DFT results

Compound, Case, Method, Remark, Scatter (1σ) of the core-level Zn 2p binding-energy shift (over 6 sites where that is Zn) [eV]
amorphous InGaZnO4 (cooled at 3 K/ps), metal atom (of those within 4 Å) whose 1s level changes most at interstitial H (charge +1), r2SCAN ΔSCF, not checked against measurements; a learned potential made the glass; most sites include a lasting rearrangement of the glass, 0.36